Calculated properties

the reaction Ru(CH2CHCH2)* → Ru(CH2CCH2)* + H* on Ru(0001) by rev-vdW-DF2 => C-H bond length in the transition state (breaking bond) 1.57 Å, absolute value of the transition-state imaginary frequency, frozen slab 823 1/cm, net Bader charge on the adsorbate in the activated complex -0.48 e, ΔZPE‡ (forward) -0.23 eV